Calculated properties

1. amorphous InGaZnO<sub>4</sub>, Zn atom (bonded to 4 O; 3.78 Å from the defect) at an O vacancy (charge 0; the missing O was bonded to 1 Ga and 3 Zn; nearest metals Zn at 1.7 Å, Zn at 1.8 Å, Ga at 1.8 Å, Zn at 2.6 Å and In at 3.4 Å): LAK on r2SCAN geometries (remark: such values missed their lab check; a learned potential made the glass) ⁶⁷Zn quadrupole coupling C_Q (eQV_zz/h) 27.6 MHz